Simulation summary

MoO2Cl2 adsorbed on a free monolayer of MoS2, with one top S in 16 missing, coverage 0.72 per nm², intact
functional: r2SCAN+rVV10
remark: at best metastable, as a reacted form is lower in r2SCAN+rVV10
d_min(Mo_ads···S_surf), nonbonded: 3.53 Å
largest-magnitude change in Mo-Cl bond length on adsorption (signed): 0.007 Å
largest-magnitude change in Mo-O bond length on adsorption (signed): 0.004 Å